Computed values

Crystal & Symmetry & Theory & Remark & Energy of mixing from Sr2Ta2O7 and Sr2Nb2O7 in the Cmcm structure [meV/atom] \\
\hline
Sr$_4$TaNb$_3$O$_{14}$ & Amm2 & SevenNet-l3i5 (machine-learned potential) & doubtful: the cell and its end members may not have kept one structure & -0.850 \\